First-principles data

Within PBEsol, a neutral Pd-on-Ru antisite in V6RuPd [Pm-3] (32-atom cell, from the pure elements) is found to have a formation energy of 0.4 eV.
V(Si)⁰ (site 3 of 9) in elemental silicon [No. 11] (36-atom supercell, elemental reference states) was studied in r²SCAN+rVV10 (remark: doubtful: the cell, or its vacuum, may be too small for this result), where its formation energy equals 3.1 eV.
Within r2SCAN, a neutral Se vacancy (next to 3 In and 1 Mg) in MgIn5Se8 [I-4m2] (28-atom cell, from the pure elements) is found to have a formation energy of 2.9 eV.
Within r²SCAN+SOC, a neutral S vacancy (site 1 of 2) in a sheet of Pt2SSe3 (36-atom cell, from the pure elements) (remark: doubtful: it includes the strain energy of another functional's geometry) is found to have a formation energy of 2.1 eV.
Within r²SCAN+rVV10, V(Rh)⁰ in rhodium nickel germanide (RhNi3Ge4) [No. 6] (32-atom supercell, elemental reference states) is found to have a formation energy of 1.9 eV.
A neutral O interstitial in Sc2GeTe [R-3m] (28-atom cell, from the pure elements) was studied in LDA (remark: doubtful: it includes the strain energy of another functional's geometry), where its formation energy equals -3.5 eV.
Xe(i)⁰ in elemental iodine [No. 13] (32-atom supercell, elemental reference states) was studied in rVV10, where its formation energy equals 1.8 eV.
Within r²SCAN+rVV10, Sc(In)⁰ in intermetallic ScIn [No. 123] (in the scandium-rich limit, using a cell of 32 atoms) is found to have a formation energy of -0.1 eV.
Sb(As)⁰ (site 2 of 4) in Ga8PAs4Sb3 [No. 8] (32-atom supercell, elemental reference states) was studied in revTPSS (remark: doubtful: it includes the strain energy of another functional's geometry), where its formation energy equals 0.4 eV.
In(P)⁰ in InBPAs [No. 25] (32-atom supercell, elemental reference states) was studied in r2SCAN, where its formation energy equals 1.3 eV.
A neutral N vacancy in In3NAsSb [Cm] (36-atom cell, from the pure elements) was studied in PET-MAD-S 1.6 (machine-learned potential), where its formation energy equals 0.3 eV.
Within r2SCAN, Mg(In)⁰ in intermetallic Mg3Pt3In2 [No. 193] (32-atom supercell, elemental reference states) is found to have a formation energy of -0.6 eV.